Calculated properties

| Crystal | System | Theory | CQ(⁶⁹Ga) [MHz] | N↑ − N↓ in the atom's Voronoi cell [electrons] |
|---|---|---|---|---|
| alpha-GaN | calcium on the gallium site, charge 0, spin 1/2, about Cs symmetry, nucleus: Ga with 4 N at 1.93 to 1.95 Å, 3.38 Å from the atom with the most spin | DD-PBE0 on HSE06 geometries | -3.76 | -0.002 |